ωB97M-V//r2SCAN+rVV10 run on Zr(NEtMe)4 adsorbed on α-cristobalite SiO2(101) with 4.9 Si-CH3 per nm², molecularly adsorbed at 0.61 per nm² (remark: not checked against measurements) finished: binding energy to the surface (negative if bound) = -0.73 eV
optB88-vdW//rev-vdW-DF2 run on the reaction RuCl2(CO)3* + Zn(C2H5)* → Zn(C2H5)Cl* + RuCl(CO)3* on Ru(0001) (remark: the same calculation in rev-vdW-DF2 missed its lab check; only an estimate, as no saddle converged; a reactant or product has no intact minimum) finished: ΔE‡ from the separately adsorbed reactants = 0.99 eV
r2SCAN run on a-InGaZnO₄ cooled at a rate of 3 × 10¹² K/s, Ga atom (with a share of the trapped electrons; neighbours O at 1.87, 1.93 and 1.98 Å; nearest metal Zn at 2.39 Å; 4.47 Å from the defect) at interstitial H (charge -1; as a hydroxyl; nearest metals Ga at 2.4 Å, Zn at 2.5 Å, Zn at 2.6 Å, In at 2.7 Å and In at 2.8 Å) (remark: such values missed their lab check; a learned potential made the glass; metals trap two of the electrons, and in HSE06 such forms are almost never as stable as charge +1; includes a lasting rearrangement of the glass) finished: ⁷¹Ga NMR quadrupolar coupling parameter C_Q = -21.2 MHz, quadrupole asymmetry parameter η = 0.70
r2SCAN on r2SCAN+rVV10 geometries run on OH-terminated m-HfO₂(1̄11) (terminal OH: 2.3 nm⁻², bridging OH: 2.3 nm⁻²), Mo atom (in Cl3MoO; bonded to O and 3 Cl, and to 2 O of the surface) of the adsorbed product of the step O-H* + MoOCl4 → O-MoOCl3* + HCl, adsorbate coverage of 0.76 per nm² (remark: the product may have lower forms) finished: Bader atomic charge q(Mo) in the electronic ground state = 2.53 e
r2SCAN+rVV10 run on Si(100)-(2×1):H with one H bonded to each Si of every dimer, band of the antisymmetric C-H stretch of CH2 bonded to two C (mixed with the antisymmetric C-H stretch of CH2 bonded to C and Si; one mode per cell) at the reacting site after the step Si-H* + Si(nPr)(OMe)3 → Si-Si(nPr)(OMe)2* + MeOH, 1.2 nm² surface cell (remark: the product may have lower forms) finished: mean bond length ⟨r⟩ of the stretching bonds = 1.096 Å, longitudinal Cartesian force constant between the bonded atoms = 28.8 eV/Å², band composition (share of the assigned motion) = 55 %
rev-vdW-DF2 run on reaction Al(C2H5)3* → Al(C2H5)2* + C2H5* on Al/Ni-terminated NiAl(110) precovered with 6.4 CO per nm², supercell area of 0.94 nm² (remark: the saddle has no imaginary mode on a rigid slab) finished: breaking Al-C bond distance at the TS = 2.94 Å, net charge on the adsorbate at the saddle point (Bader partitioning) = 0.30 e, ZPE correction to the forward barrier = 0.05 eV
rev-vdW-DF2 run on the reaction cyclo[C(CHC)CHCHCHCHCH]* → cyclo[C(CC)CHCHCHCHCH]* + H* on Mo(111) finished: breaking C-H bond distance at the TS = 1.58 Å, transition-state imaginary-mode wavenumber with immobile slab atoms, sign dropped = 967 cm^-1, net charge on the adsorbate at the saddle point (Bader partitioning) = -2.26 e, ZPE correction to the forward barrier = -0.23 eV
r2SCAN run on NiSi₂ (Fm3̄m), Siᵢ (remark: this method missed its lab check on diffusion in compounds; its lowest form is Si on Ni's site plus Ni interstitial; which defect holds an off-stoichiometry is unsure) finished: Q (formation plus migration), stoichiometric crystal at 300 °C = 4.65 eV